Calculated properties

attack of water that breaks the Si–Si bond of the SiGe cluster model SiH$_{2}$(OH)-Si(SiH$_{3}$)(GeH$_{3}$)$_{2}$ in the aqueous phase, 3 further explicit waters, in pure water, a second alternative to the lowest path found, associative path; LC-ωPBE-D3(BJ)/SMD//B3LYP-D4 (remark: this method missed its lab check; the vibrations don't confirm a saddle); Gibbs free energy barrier at 25 °C (largest rise from the reactants or any preceding minimum) 98.7 kJ mol⁻¹
the aqueous cleavage of the B-N bond of B(OH)2-NHBH2 (a cluster model of boron nitride) by HF with H3O⁺, 3 further explicit waters, etchant at 1 mol/L, its parts already together, an alternative to the lowest path found, associative path; LC-ωPBE-D3(BJ)/SMD//B3LYP-D4 (remark: this method missed its lab check); Gibbs free energy barrier at 25 °C (largest rise from the reactants or any preceding minimum) 67.8 kJ mol⁻¹
H$_{3}$PO$_{4}$-promoted Si–N hydrolysis of the silicon nitride model cluster Si(NH$_{2}$)$_{3}$-NH$_{2}$ in water, microsolvated by 3 extra waters, 1 mol/L etchant, associative route, not the most favorable path found; r²SCAN-D4/SMD//B3LYP-D4 (remark: this method missed its lab check; ωB97M-V's Si-N barriers are far below those from measured etch rates); Gibbs free energy barrier at 25 °C (largest rise from the reactants or any preceding minimum) 36.1 kJ mol⁻¹
aqueous cleavage of the Si-O bond of Si(OH)2-O in the ring Si(OH)2O(Si(OH)2O) (a cluster model of strained SiO2) by water (helped by H3PO4), 3 additional explicit water molecules, 1 M etchant, associative mechanism; ωB97M-V/SMD//B3LYP-D4 (remark: this method missed its lab check); Gibbs free energy barrier at 25 °C (largest rise from the reactants or any preceding minimum) 32.9 kJ mol⁻¹; decadic logarithm of the Eyring–Polanyi rate per bond in s⁻¹ at 25 °C with etchant at 1 mol dm⁻³ 7.0; Eyring log(k$_{2}$/M⁻¹ s⁻¹) per bond at 25 °C and infinite dilution 7.0
Ge–Si oxidation reaction between HO$_{2}$⁻ and the GeH(SiH$_{3}$)F–SiH$_{3}$ molecular cluster model of SiGe in aqueous solution, with 3 extra water molecules treated explicitly, 1 mol L⁻¹ etchant, oxidation via a multistep mechanism; ωB97M-V/SMD//B3LYP-D4 (remark: this method missed its lab check; ωB97M-V's barriers for Ge and SiGe are far above those from measured etch rates); Gibbs free energy barrier at 25 °C (largest rise from the reactants or any preceding minimum, including off-path minima) 41.3 kJ mol⁻¹; decadic logarithm of the Eyring–Polanyi rate per bond in s⁻¹ at 25 °C with etchant at 1 mol dm⁻³ 5.6; Eyring log(k$_{2}$/M⁻¹ s⁻¹) per bond at 25 °C and infinite dilution 8.8
aqueous-phase scission by H$_{3}$PO$_{4}$ of the phosphorus–oxygen bond in PO(OH)$_{2}$-OSi(OH)$_{3}$ (a cluster representing phosphorus-doped silica glass), 3 further explicit waters, etchant at 1 mol/L, an alternative to the lowest path found, dissociative path; PBE0-D3(BJ)/SMD//B3LYP-D4 (remark: this method missed its lab check; rough, as a constrained structure stands in for a saddle); Gibbs free energy barrier at 25 °C (largest rise from the reactants or any preceding minimum) 158.4 kJ mol⁻¹
the aqueous oxidation of the Ge-Ge bond of GeH(SiH3)2-GeH3 (a cluster model of SiGe) by peracetic acid, 3 further explicit waters, etchant at 1 mol/L, one-step oxidation; LC-ωPBE-D3(BJ)/SMD//B3LYP-D4 (remark: this method missed its lab check; B3LYP-D4 and ωB97M-V disagree, so the saddle may be misplaced; ωB97M-V's barriers for Ge and SiGe are far above those from measured etch rates); Gibbs free energy barrier at 25 °C (largest rise from the reactants or any preceding minimum) 183.8 kJ mol⁻¹; decadic logarithm of the Eyring–Polanyi rate per bond in s⁻¹ at 25 °C with etchant at 1 mol dm⁻³ -19.4
wet-etch step in which aqueous OH⁻ breaks the Si-Ge bond of the SiGe cluster model Si(GeH$_{3}$)F$_{2}$-GeH$_{3}$, 3 additional explicit water molecules, 1 M etchant, associative mechanism; r²SCAN-D4/SMD//B3LYP-D4 (remark: this method missed its lab check; rough, as its top isn't a saddle; ωB97M-V's barriers for Ge and SiGe are far above those from measured etch rates); Gibbs free energy barrier at 25 °C (largest rise from the reactants or any preceding minimum) 37.9 kJ mol⁻¹; decadic logarithm of the Eyring–Polanyi rate per bond in s⁻¹ at 25 °C with etchant at 1 mol dm⁻³ 6.2
the aqueous cleavage of the P-O bond of PO(OH)2-OSi(OH)3 (a cluster model of phosphosilicate glass) by OH⁻, 3 further explicit waters, etchant at 1 mol/L, direct path with no adduct; r²SCAN-D4/SMD//B3LYP-D4 (remark: this method missed its lab check); Gibbs free energy barrier at 25 °C (largest rise from the reactants or any preceding minimum) 122.7 kJ mol⁻¹; decadic logarithm of the Eyring–Polanyi rate per bond in s⁻¹ at 25 °C with etchant at 1 mol dm⁻³ -8.7
aqueous-phase Ge–H bond breaking by the OH⁻ ion in Ge(GeH$_{3}$)$_{2}$F-H (a molecular model of germanium), microsolvated by 3 extra waters, 1 mol/L etchant, associative route, not the most favorable path found; ωB97M-V/C-PCM//B3LYP-D4 (remark: this method missed its lab check; ωB97M-V's barriers for Ge and SiGe are far above those from measured etch rates); Gibbs free energy barrier at 25 °C (largest rise from the reactants or any preceding minimum) 100.5 kJ mol⁻¹
aqueous Si-Si bond oxidation reaction Si(OH)$_{3}$-SiH$_{3}$ + Cl$_{2}$ (cluster model of silicon), etchant conc. 1 M, single-step oxidation, 3 added explicit H₂O; PBE0-D3(BJ)/SMD//B3LYP-D4 (remark: this method missed its lab check); Gibbs free energy barrier at 25 °C (largest rise from the reactants or any preceding minimum) 59.5 kJ mol⁻¹; decadic logarithm of the Eyring–Polanyi rate per bond in s⁻¹ at 25 °C with etchant at 1 mol dm⁻³ 2.4
solution-phase oxidation by HO$_{2}$⁻ of the Si–Si linkage in Si(OH)$_{3}$–SiH$_{3}$ (a cluster mimicking silicon, with water as solvent), with 3 extra water molecules treated explicitly, 1 mol L⁻¹ etchant, oxidation via a multistep mechanism; LC-ωPBE-D3(BJ)/SMD//B3LYP-D4 (remark: this method missed its lab check); Gibbs free energy barrier at 25 °C (largest rise from the reactants or any preceding minimum) 52.1 kJ mol⁻¹; decadic logarithm of the Eyring–Polanyi rate per bond in s⁻¹ at 25 °C with etchant at 1 mol dm⁻³ 3.7
wet-chemical oxidation of the Ge-Si bond in native-oxide-capped SiGe (Ge(OSiH$_{3}$)$_{3}$-SiH$_{3}$ cluster) by aqueous PAA (peracetic acid), with 3 extra water molecules treated explicitly, 1 mol L⁻¹ etchant, oxidation via a multistep mechanism; ωB97M-V/SMD//B3LYP-D4 (remark: this method missed its lab check; ωB97M-V's barriers for Ge and SiGe are far above those from measured etch rates); Gibbs free energy barrier at 25 °C (largest rise from the reactants or any preceding minimum) 56.2 kJ mol⁻¹; decadic logarithm of the Eyring–Polanyi rate per bond in s⁻¹ at 25 °C with etchant at 1 mol dm⁻³ 2.9; Eyring log(k$_{2}$/M⁻¹ s⁻¹) per bond at 25 °C and infinite dilution 4.4
H$_{3}$O⁺-assisted cleavage of the Si-N bond in SiH(NH$_{2}$)$_{2}$-NHSiH$_{3}$ (a model cluster for hydrogen-rich silicon nitride or polysilazane) by aqueous HF, reactants plus 3 explicit H2O, preformed etchant complex conc. 1 M, associative mechanism, alt. to lowest path found; LC-ωPBE-D3(BJ)/SMD//B3LYP-D4 (remark: this method missed its lab check; ωB97M-V's Si-N barriers are far below those from measured etch rates); Gibbs free energy barrier at 25 °C (largest rise from the reactants or any preceding minimum) 31.5 kJ mol⁻¹
the aqueous cleavage of the Si-N bond of SiF3-NHSiH3 (a cluster model of silicon nitride) by F⁻, no further explicit waters, etchant at 1 mol/L, associative path; r²SCAN-D4/SMD//B3LYP-D4 (remark: this method missed its lab check; rough, as its top isn't a saddle; with so few waters the separated reactants lie too high, so the etchant seems too reactive; ωB97M-V's Si-N barriers are far below those from measured etch rates); Gibbs free energy barrier at 25 °C (largest rise from the reactants or any preceding minimum) 213.0 kJ mol⁻¹; decadic logarithm of the Eyring–Polanyi rate per bond in s⁻¹ at 25 °C with etchant at 1 mol dm⁻³ -24.5
the aqueous cleavage of the Si-O bond of SiF3-OB(OH)2 (a cluster model of borosilicate glass) by HF with H3O⁺, 3 further explicit waters, etchant at 1 mol/L, its parts already together, associative path; LC-ωPBE-D3(BJ)/SMD//B3LYP-D4 (remark: this method missed its lab check); Gibbs free energy barrier at 25 °C (largest rise from the reactants or any preceding minimum) 52.7 kJ mol⁻¹; lg(k/s⁻¹) per bond from Eyring theory at 25 °C and c(preassociated etchant) = 1 mol/L 3.6
aqueous Ga(OH)$_{2}$(H$_{2}$O)-PH$_{2}$ + HF reaction (Ga–P cleavage, GaP cluster model), 3 extra explicit H2O, [etchant] = 1 M, incoming ligand coordinates to the metal first; LC-ωPBE-D3(BJ)/SMD//B3LYP-D4 (remark: this method missed its lab check; the metal has fewer neighbors than in many solids, so may react far more easily than its film; the metal may hold too few waters; ωB97M-V's barriers on metals are below measured ones); Gibbs free energy barrier at 25 °C (largest rise from the reactants or any preceding minimum) 62.8 kJ mol⁻¹; decadic logarithm of the Eyring–Polanyi rate per bond in s⁻¹ at 25 °C with etchant at 1 mol dm⁻³ 1.8
aqueous cleavage of the Si-O bond of SiF2-O in the ring SiF2O(SiH2O)2 (a cluster model of strained SiO2) by acid hydrolysis with H3O⁺, microsolvated by 3 extra waters, 1 mol/L etchant, associative route, not the most favorable path found; LC-ωPBE-D3(BJ)/SMD//B3LYP-D4 (remark: this method missed its lab check; probably too high, as the hydronium must stay beside the bond); Gibbs free energy barrier at 25 °C (largest rise from the reactants or any preceding minimum) 82.7 kJ mol⁻¹
HO$_{2}$⁻-mediated Ge–Ge bond oxidation of the Ge model cluster GeH$_{2}$F–GeH$_{3}$ in water, with 3 extra water molecules treated explicitly, 1 mol L⁻¹ etchant, oxidation via a multistep mechanism; ωB97M-V/SMD//B3LYP-D4 (remark: this method missed its lab check; probably too high, as this functional overestimates saddles with a long O-O bond; ωB97M-V's barriers for Ge and SiGe are far above those from measured etch rates); Gibbs free energy barrier at 25 °C (largest rise from the reactants or any preceding minimum) 92.1 kJ mol⁻¹; decadic logarithm of the Eyring–Polanyi rate per bond in s⁻¹ at 25 °C with etchant at 1 mol dm⁻³ -3.3; Eyring log(k$_{2}$/M⁻¹ s⁻¹) per bond at 25 °C and infinite dilution -1.0
the aqueous cleavage of the Ge-O bond of GeF3-OGe(OH)3 (a cluster model of GeO2) by H3PO4, 3 further explicit waters, etchant at 1 mol/L, associative path; LC-ωPBE-D3(BJ)/SMD//B3LYP-D4 (remark: this method missed its lab check); Gibbs free energy barrier at 25 °C (largest rise from the reactants or any preceding minimum) 49.0 kJ mol⁻¹; decadic logarithm of the Eyring–Polanyi rate per bond in s⁻¹ at 25 °C with etchant at 1 mol dm⁻³ 4.2
wet-chemical Si-H bond oxidation by aqueous H$_{2}$O$_{2}$ in a Si(GeH$_{3}$)$_{3}$-H cluster representing SiGe, with 3 extra water molecules treated explicitly, 1 mol L⁻¹ etchant, oxidation via a multistep mechanism; ωB97M-V/SMD//B3LYP-D4 (remark: this method missed its lab check); Gibbs free energy barrier at 25 °C (largest rise from the reactants or any preceding minimum) 146.3 kJ mol⁻¹; decadic logarithm of the Eyring–Polanyi rate per bond in s⁻¹ at 25 °C with etchant at 1 mol dm⁻³ -12.8; Eyring log(k$_{2}$/M⁻¹ s⁻¹) per bond at 25 °C and infinite dilution -12.8
water-induced Si–O bond scission in aqueous Si(OSiH$_{3}$)(OH)F-OSiH$_{3}$ (a molecular model of SiO$_{2}$), neat H₂O, associative path, 3 added explicit H₂O; ωB97M-V/SMD//B3LYP-D4 (remark: this method missed its lab check); Gibbs free energy barrier at 25 °C (largest rise from the reactants or any preceding minimum) 58.2 kJ mol⁻¹; log10 of the Eyring rate constant per bond (s⁻¹) in pure water at 25 °C 2.6
aqueous cleavage of the Si-Si bond of SiH3-SiH3 (a cluster model of silicon) by F⁻ with NH4⁺, associative mechanism, 3 additional explicit waters, preformed etchant complex at 1 mol/L; r²SCAN-D4/SMD//B3LYP-D4 (remark: this method missed its lab check; rough, as its top isn't a saddle); Gibbs free energy barrier at 25 °C (largest rise from the reactants or any preceding minimum) 101.3 kJ mol⁻¹; lg(k/s⁻¹) per bond from Eyring theory at 25 °C and c(preassociated etchant) = 1 mol/L -5.0
hydrolytic cleavage of the silicon–germanium bond of the SiGe model compound SiH$_{2}$(GeH$_{3}$)-GeH$_{3}$ facilitated by aqueous NH$_{3}$, with 3 extra water molecules treated explicitly, 1 mol L⁻¹ etchant, direct pathway involving no adduct; LC-ωPBE-D3(BJ)/SMD//B3LYP-D4 (remark: this method missed its lab check; ωB97M-V's barriers for Ge and SiGe are far above those from measured etch rates); Gibbs free energy barrier at 25 °C (largest rise from the reactants or any preceding minimum) 80.8 kJ mol⁻¹; decadic logarithm of the Eyring–Polanyi rate per bond in s⁻¹ at 25 °C with etchant at 1 mol dm⁻³ -1.4